nitrogen substituting for oxygen near the interface of amorphous HfO$_{2}$ on amorphous InGaZn$_{4}$O$_{7}$, 6.7 Å from interface 1 on the amorphous InGaZn$_{4}$O$_{7}$ side
functional: TASK
remark: one site in one model; the glass itself may hold the carrier; includes a wider rearrangement of the stack; an unsure charge correction; its depth differs with its charge; the same calculation in HSE06 missed its lab check
thermodynamic transition level ε(+5/-1) relative to the valence band maximum of amorphous InGaZn$_{4}$O$_{7}$: 0.82 eV